Hf interstitial in a-MoN (inserted into the largest voids, then relaxed, average over sites) was studied in PBEsol on r2SCAN geometries (remark: the same calculation in r2SCAN missed its lab check; a learned potential made the glass; single hops understate the barrier to diffusion), where its minimum single-hop barrier equals 1.62 eV and its E_sol at the saddle point of the easiest hop, referenced to bulk Hf equals -0.70 eV. Li interstitial in a-Cu50Zr50 (inserted into the largest voids, then relaxed, average over sites) was studied in r2SCAN (remark: this method missed its lab check; a learned potential made the glass; single hops understate the barrier to diffusion), where its minimum single-hop barrier equals 0.70 eV. V interstitial in a-W4N (inserted into the largest voids, then relaxed, average over sites) was studied in PBEsol on r2SCAN geometries (remark: the same calculation in r2SCAN missed its lab check; a learned potential made the glass; some hops end in hardly any well; single hops understate the barrier to diffusion), where its minimum single-hop barrier equals 1.71 eV and its E_sol at the saddle point of the easiest hop, referenced to bulk V equals 1.66 eV. Within RPBE on r2SCAN geometries, an extra Ge atom in amorphous W64B20N16 (relaxed from the largest voids, mean over sites) (remark: the same calculation in r2SCAN missed its lab check; a learned potential made the glass; a lower path may be missing; the glass settled further at some sites; single hops understate the barrier to diffusion) is found to have a minimum single-hop barrier of 1.64 eV and an E_sol at the saddle point of the easiest hop, referenced to bulk Ge of 2.61 eV. Within r2SCAN, Mg interstitial in a-Ti38B25N37 (inserted into the largest voids, then relaxed, average over sites) (remark: this method missed its lab check; a learned potential made the glass; other atoms move most in some hops; single hops understate the barrier to diffusion) is found to have a minimum single-hop barrier of 1.53 eV and an E_sol at the saddle point of the easiest hop, referenced to bulk Mg of 1.25 eV. Within r2SCAN, Be interstitial in a-Ni55W45 (inserted into the largest voids, then relaxed, average over sites) (remark: this method missed its lab check; a learned potential made the glass; single hops understate the barrier to diffusion) is found to have a minimum single-hop barrier of 1.29 eV. Within r2SCAN, an extra Ta atom in amorphous Ni55W45 (relaxed from the largest voids, mean over sites) (remark: this method missed its lab check; a learned potential made the glass; single hops understate the barrier to diffusion) is found to have a minimum single-hop barrier of 2.55 eV. an extra Ge atom in amorphous Ir45Ta55 (relaxed from the largest voids, mean over sites) was studied in r2SCAN (remark: this method missed its lab check; a learned potential made the glass; some hops end in hardly any well; single hops understate the barrier to diffusion), where its minimum single-hop barrier equals 1.23 eV. Zn interstitial in a-MoN (inserted into the largest voids, then relaxed, average over sites) was studied in r2SCAN (remark: this method missed its lab check; a learned potential made the glass; some hops end in hardly any well; other atoms move most in some hops; single hops understate the barrier to diffusion), where its minimum single-hop barrier equals 1.02 eV and its E_sol at the saddle point of the easiest hop, referenced to bulk Zn equals 1.89 eV. Bi interstitial in a-Ti42Si8N50 (inserted into the largest voids, then relaxed, average over sites) was studied in r2SCAN (remark: this method missed its lab check; a learned potential made the glass; other atoms move most in some hops; single hops understate the barrier to diffusion), where its minimum single-hop barrier equals 3.35 eV and its E_sol at the saddle point of the easiest hop, referenced to bulk Bi equals 4.37 eV. Within RPBE on r2SCAN geometries, Bi interstitial in a-Ru50Zr50 (inserted into the largest voids, then relaxed, average over sites) (remark: the same calculation in r2SCAN missed its lab check; a learned potential made the glass; single hops understate the barrier to diffusion) is found to have a minimum single-hop barrier of 1.21 eV. Within r2SCAN, an extra Ta atom in amorphous Ir45Ta55 (relaxed from the largest voids, mean over sites) (remark: this method missed its lab check; a learned potential made the glass; other atoms move most in some hops; single hops understate the barrier to diffusion) is found to have a minimum single-hop barrier of 1.63 eV.